## monoclinic ZrSnS₂Se₂ (Pm, monoclinic), neutral missing S atom (next to 1 Sn and 2 Zr), 24-atom cell, from the pure elements
LDA results
E_f: 1.77 eV